Task: estimate the HISS result for the titanium–lithium complex (Ti(Hf)–Li(i)) in m-hafnia (net spin 1 μB at charge +2 and 0 μB at charge +1) (remark: the same atoms are lower as another defect; the host also self-traps holes; such values missed their lab check).
Answer: vertical photoionisation energy for hole release from charge state +2 2.17 eV

Task: estimate the HSE06 result for Ga on Si's site near the interface of amorphous SiO2 on amorphous InGaZnO4 (model 2) (2.8 Å into the amorphous SiO2 from interface 1, at a site bonded to 4 O) (remark: one site in one model; a metastable level; this method missed its lab check).
Answer: vertical transition level relative to the a-InGaZnO4 valence band maximum, q = 0 → -1 2.64 eV, E_rel (q: 0 → -1, after the vertical transition) 1.99 eV and mass-weighted distortion ΔQ (0/-1) 6.1 amu^½ Å

Task: estimate the RPBE//rev-vdW-DF2 result for CH3C(CH2)OH on Ir(100) (remark: the same calculation in rev-vdW-DF2 missed its lab check).
Answer: E_ads (negative if bound) -0.61 eV and E_form (ref. CH4(g), H2O(g), H2(g)) 3.11 eV

Task: estimate the ωB97M-V/SMD//B3LYP-D4 with no outer waters result for the aqueous conversion of [Ru(C2H3O2)2(OH)(H2O)3] (octahedral, doublet, ligand bound by 2 carboxyl O) to [Ru(C2H3O2)2(OH)(H2O)] (octahedral, doublet, ligand bound by 4 carboxyl O) (balanced by liquid water; ligand, in any protonation state: acetate) (remark: not checked against measurements).
Answer: standard ΔG at 25 °C 16.4 kJ mol⁻¹

Q: What does HISS + one-dimensional multiphonon theory with HSE06 coupling give for Mg on Al's site in α-Al2O3 in R-3c (net spin 2 μB at charge +1 and 1 μB at charge 0) (remark: such values missed their lab check badly, and real capture can be far faster)?
A: The hole capture cross section by direct multiphonon emission at 300 K for the defect in charge state 0 is 6.7e-17 cm².

Q: What does HSE06 on r2SCAN geometries give for an O atom (bonded to 1 Ga and 2 Zn; 3.48 Å from the defect) at an O vacancy with one H 4.0 Å away (charge -1; as H on metal; the missing O was bonded to 2 Ga and 2 Zn; the metals nearest to the vacant site are Ga at 1.3 Å, Zn at 1.8 Å, Zn at 2.1 Å, Zn at 3.2 Å and Zn at 3.4 Å) in a-Ga-Zn-O (cation ratio Ga:Zn = 1:1) (remark: such values missed their lab check; a learned potential made the glass; metals trap two of the electrons)?
A: The ¹⁷O C_Q is 4.43 MHz.

Task: estimate the transition-state theory on PBEsol with r2SCAN+rVV10's prefactor result for a single Au adatom on 1.5% biaxially tensile-strained Mo(110) (remark: not checked against measurements).
Answer: hopping rate per path in the easiest direction at 25 °C 7.4e+07 s⁻¹, hopping rate per path in the easiest direction at 100 °C 4.8e+08 s⁻¹, hopping rate per path in the easiest direction at 250 °C 4e+09 s⁻¹ and hopping rate per path in the easiest direction at 400 °C 1.3e+10 s⁻¹

Q: What does r2SCAN give for an O atom (bonded to 3 In and 1 Zn; 3.85 Å from the defect) at interstitial H (charge -1; as H on metal; nearest metals In at 1.8 Å, In at 2.2 Å, In at 2.8 Å, In at 3.0 Å and In at 3.3 Å) in a-In-Zn-O (cation ratio In:Zn = 5:1) (remark: not checked against measurements; a learned potential made the glass; the structure isn't a minimum in HSE06; usually not the lowest form at this charge; without the cell's charged background, about 0.2 eV higher per unit of positive charge; with the core hole its sign may differ)?
A: The initial-state chemical shift of the O 1s binding energy from its mean in the defect-free film is -0.07 eV and the initial-state O 1s core-level shift (CLS) from the same atom's binding energy in the pristine structure is -0.07 eV.

Q: What does r2SCAN give for a freestanding nanowire (growth direction [2-1-10], diameter 1.08 nm) of Ni2Al3 in P-3m1, no. 164 (27 atoms per repeat, as Al16Ni11) (remark: not checked against measurements)?
A: The excess energy with respect to bulk at 0 K with metallic nickel as the reference for surplus atoms is 0.671 eV atom⁻¹ and the E_excess/A_nominal at 0 K (surplus atoms vs. metallic Ni) is 2.14 J/m².

Q: What does transition-state theory on RPBE with r2SCAN+rVV10's prefactor give for an isolated Sb atom adsorbed at the B-type ledge of Au(111) (triangular microfacet geometry) (remark: the same calculation in r2SCAN+rVV10 missed its lab check on barriers; only a scale, as the barrier is under 3 kT)?
A: The single-path rate of terrace migration by hopping at 250 °C is 2.2e+11 s⁻¹ and the single-path rate of terrace migration by hopping at 400 °C is 3.7e+11 s⁻¹.

Task: estimate the ωB97M-V/SMD//B3LYP-D4 result for the first transition state in the aqueous cleavage of the Si-Si bond of Si(OH)3-SiH2PH2 (a cluster model of phosphorus-doped silicon) by water (3 further explicit waters, in pure water, associative path; at this point: Si-O forms).
Answer: Wiberg index of the scissile Si–Si bond to the leaving group 0.88, intrinsic atomic orbital (IAO) charge on the Si center 1.53 e, net atomic charge of the leaving Si from IAO population analysis 0.29 e and Wiberg bond order (WBO) of the forming silicon–oxygen bond 0.22

Task: estimate the r2SCAN result for an O vacancy with added H near the Al2O3/GaN(0001) interface (1.1 Å into the amorphous Al2O3 from interface 1, the Ga face, (0001), of GaN against Al2O3) (remark: one site in one model; includes a wider rearrangement of the stack; a lower structure may be missing; the passivant doesn't stay bonded at the defect; not checked against measurements).
Answer: H passivation (binding) energy vs. interstitial H at 5.1 Å depth in amorphous Al2O3, E_F − E_V = 0 in GaN, positive if bound -1.36 eV